With r²SCAN ΔSCF on r²SCAN+rVV10 geometries, we obtain for an S atom (in a molecule with no bond to the surface; bonded to 3 O and C; accepting an H bond from O) of intact adsorbed MeSO3H on (2×1)-reconstructed Si(100) surface with one Si–OH and one Si–H per dimer, all Si–OH on the same side of the row (areal coverage of 0.85 per square nanometer) (remark: its lab check passed, but had no case like this; the surface is metastable, as it has a lower form; at best metastable, as a reacted form is lower) a core-level S 2p3/2 binding energy (from the vacuum level of the adsorbate-free surface, calibrated to one measured line) of 173.56 eV.

Calculations on a surface S atom (bonded to 2 H; donating an H bond to S; 1.9 Å above the adsorbate-free surface's top heavy atom) beside reacted HCl (split into Cl (on Zn) and H (on S)) on zinc-blende ZnS(110) at one H2S per top Zn, of which 1/3 have split into SH and H (areal coverage of 0.82 per square nanometer) with r²SCAN ΔSCF on r²SCAN+rVV10 geometries (remark: its lab check passed, but had no case like this; the surface is metastable, as it has a lower form; other products may be lower) yield a core-level S 2p3/2 binding energy (from the vacuum level of the adsorbate-free surface, calibrated to one measured line) of 168.00 eV, a core-level S 2p3/2 binding-energy shift (relative to the substrate's own line) of 1.63 eV, an initial-state part of the S 2p3/2 shift (relative to the substrate's own line) of -0.05 eV and a final-state (screening) part of the S 2p3/2 shift (relative to the substrate's own line) of 1.68 eV.